Simulation summary

We ran r2SCAN on LaBiAl2O6 [Imm2] and found that its mean Bader effective charge QB of La is 2.17 e, its mean Bader effective charge QB of Bi is 1.94 e, its mean Bader effective charge QB of Al is 2.59 e and its mean Bader effective charge QB of O is -1.55 e.